Simulation summary

r²SCAN gives Cu<sub>2</sub>CoLa<sub>8</sub> in C2/m a shear modulus of 12.9 GPa, a Young's modulus of 34.3 GPa, a Poisson ratio of 0.33, a density of 6.66 g/cm³, a hydrostatic bulk modulus of 33.3 GPa and a universal anisotropy index of 1.4.

r²SCAN predicts that PtGe2 in P-1 has a shear modulus of 46.0 GPa, a Young's modulus of 121 GPa, a Poisson ratio of 0.32, a density of 10.5 g/cm³, a hydrostatic bulk modulus of 107 GPa and a universal anisotropy index of 1.4.

r²SCAN gives Pt<sub>4</sub>PdMgSb in P4/mmm a shear modulus of 68.6 GPa, a Young's modulus of 182 GPa, a Poisson ratio of 0.33, a density of 14.5 g/cm³, a hydrostatic bulk modulus of 180 GPa and a universal anisotropy index of 0.49.

r²SCAN predicts that PtLaSbO<sub>6</sub> in P312 has a shear modulus of 54.0 GPa, a Young's modulus of 145 GPa, a Poisson ratio of 0.34, a density of 7.30 g/cm³, a hydrostatic bulk modulus of 145 GPa and a universal anisotropy index of 0.58.